DFT results

- amorphous Hf0.5Zr0.5O2 on amorphous SiO2, interstitial H (charge -1; 2.5 Å into the amorphous SiO2 from the interface; nearest its centre are H at 0.0 Å, Si at 1.4 Å and O at 2.3 Å) in a stack: PBEsol on HSE06 geometries (remark: atoms' shifts narrowly missed their lab check; one small model of the interface) initial-state Si 2p binding energy shift due to the defect, for a single atom 1.4 Å from the defect centre -0.98 eV, defect-induced ΔEB(O 1s) (initial state, one atom 2.3 Å from the defect center, lower of 2 distinct values there) -1.29 eV, initial-state O 1s core-level shift (CLS) in binding energy due to the defect for a single atom at 2.3 Å from its centre (higher in value of 2 inequivalent sites there) -0.28 eV, defect-induced ΔEB(O 1s) (initial state, one atom 2.4 Å from the defect center, lower of 2 distinct values there) -0.15 eV, defect-induced ΔEB(O 1s) (initial state, averaged over 2 atoms 2.4 Å from the defect center, higher of 2 distinct values there) -0.04 eV, initial-state Si 2p binding energy shift due to the defect, for a single atom 2.6 Å from the defect centre -0.13 eV
- Al₂O₃ on SiO₂ (both amorphous), O vacancy (charge +2; 3.1 Å into the amorphous SiO2 from the interface; nearest its centre are Si at 2.3 Å, O at 2.5 Å and O at 2.6 Å) in a stack: PBEsol on HSE06 geometries (remark: atoms' shifts narrowly missed their lab check; one small model of the interface; atoms move off their sites) initial-state Si 2p binding energy shift due to the defect, for a single atom 3.1 Å from the defect centre 1.10 eV, initial-state Si 2p binding energy shift due to the defect, for a single atom 3.2 Å from the defect centre 0.91 eV, defect-induced ΔEB(O 1s) (initial state, one atom 3.3 Å from the defect center, lower of 2 distinct values there) 0.92 eV, initial-state O 1s core-level shift (CLS) in binding energy due to the defect for a single atom at 3.3 Å from its centre (higher in value of 2 inequivalent sites there) 0.98 eV, defect-induced ΔEB(O 1s) (initial state, one atom 3.4 Å from the defect center, lower of 2 distinct values there) 0.65 eV, initial-state O 1s core-level shift (CLS) in binding energy due to the defect for a single atom at 3.4 Å from its centre (higher in value of 2 inequivalent sites there) 0.74 eV
- ZrO₂/SiO₂ on a (001)-oriented silicon substrate, Si dangling bond (backed by two Si and one O) (charge 0; spin moment 1 μB; 0.5 Å into the Si from the Si/SiO2 interface at the channel's lower face; nearest its centre are Si at 0.0 Å, O at 1.6 Å and Si at 2.3 Å) in a stack: PBEsol on HSE06 geometries (remark: atoms' shifts narrowly missed their lab check; one small model of the interface) initial-state Si 2p binding energy shift due to the defect, for a single atom 0.0 Å from the defect centre 0.11 eV, initial-state O 1s binding energy shift due to the defect, for a single atom 1.6 Å from the defect centre 0.10 eV, defect-induced Si 2p core-level binding energy shift (initial-state approximation, mean of 2 atoms at 2.3 Å from the defect centre) 0.06 eV, initial-state Si 2p binding energy shift due to the defect, for a single atom 3.2 Å from the defect centre 0.02 eV, initial-state Si 2p binding energy shift due to the defect, for a single atom 3.6 Å from the defect centre 0.02 eV, initial-state Si 2p binding energy shift due to the defect, for a single atom 3.7 Å from the defect centre 0.00 eV